{"compound": "amorphous oxide of In and Zn in the atomic ratio 5:1", "system": "O atom (bonded to 3 In and 1 Zn; 2.47 Å from the defect) at an O vacancy holding one H (charge -1; as H on metal; the missing O was bonded to 3 In; nearest metals In at 1.7 Å, In at 1.9 Å, In at 2.3 Å, Zn at 3.0 Å and In at 3.8 Å)", "method": "DFT-r2SCAN", "remark": "not checked against measurements; a learned potential made the glass; it may ionize in a larger cell; metals trap two of the electrons, and in HSE06 such forms are almost never as stable as charge +1; without the cell's charged background, about 0.2 eV higher per unit of positive charge; with the core hole its sign may differ", "initial-state ΔBE(O 1s) vs. the O mean in the defect-free film [eV]": 0.06, "O 1s BE shift (initial state only, same atom, defective minus pristine) [eV]": 0.04}
{"compound": "amorphous oxide of In and Ga in the atomic ratio 1:5", "system": "O atom (bonded to 3 Ga; 3.96 Å from the defect) at an O vacancy holding one H (charge -1; as H on metal; the missing O was bonded to 1 In and 2 Ga; nearest metals Ga at 1.7 Å, In at 1.8 Å, Ga at 2.2 Å, Ga at 3.2 Å and Ga at 3.3 Å)", "method": "DFT-r2SCAN", "remark": "not checked against measurements; a learned potential made the glass; metals trap two of the electrons, and in HSE06 such forms are almost never as stable as charge +1; without the cell's charged background, about 0.2 eV higher per unit of positive charge; with the core hole its sign may differ", "initial-state ΔBE(O 1s) vs. the O mean in the defect-free film [eV]": -0.65, "O 1s BE shift (initial state only, same atom, defective minus pristine) [eV]": -0.03}
{"compound": "amorphous indium gallium zinc oxide with an atomic ratio of In:Ga:Zn = 2:3:1", "system": "O atom (bonded to 2 Ga and 1 Zn; 2.56 Å from the defect) at an O vacancy holding one H (charge +1; as H on metal; the missing O was bonded to 1 In, 2 Ga and 1 Zn; nearest metals Ga at 2.0 Å, Zn at 2.1 Å, In at 2.3 Å, Ga at 2.4 Å and Ga at 3.4 Å)", "method": "DFT-r2SCAN", "remark": "not checked against measurements; a learned potential made the glass; includes a lasting rearrangement of the glass; without the cell's charged background, about 0.2 eV higher per unit of positive charge; with the core hole its sign may differ", "initial-state ΔBE(O 1s) vs. the O mean in the defect-free film [eV]": 0.01, "O 1s BE shift (initial state only, same atom, defective minus pristine) [eV]": -0.09}
{"compound": "amorphous InGaZnO4", "system": "O atom (bonded to 4 Zn; 2.61 Å from the defect) at an O vacancy with one H 2.3 Å away (charge +1; as H on metal; the missing O was bonded to 1 In, 1 Ga and 2 Zn; the metals nearest to the vacant site are Ga at 2.0 Å, Zn at 2.2 Å, Zn at 2.4 Å, In at 3.0 Å and Ga at 3.1 Å)", "method": "DFT-r2SCAN", "remark": "not checked against measurements; a learned potential made the glass; without the cell's charged background, about 0.2 eV higher per unit of positive charge; with the core hole its sign may differ", "initial-state ΔBE(O 1s) vs. the O mean in the defect-free film [eV]": 0.30, "O 1s BE shift (initial state only, same atom, defective minus pristine) [eV]": 0.20}